HSE06+rVV10 on r²SCAN+rVV10 geometries predicts that one Ta atom on free-standing pristine monolayer 1H-WSe2 (remark: not checked against measurements; the highest hop lies on one face, not in the crossing; assumes that the spin changes freely; a lower state that displaces an atom of the sheet isn't counted) has a penetration barrier through the sheet from the most stable site of 1.11 eV.
HSE06+rVV10 on r²SCAN+rVV10 geometries gives one Ti atom on free-standing pristine monolayer 1H-WSe2, at 6% biaxial tension (remark: not checked against measurements; may not be converged; the highest hop lies on one face, not in the crossing; assumes that the spin changes freely) a penetration barrier through the sheet from the most stable site of 3.32 eV.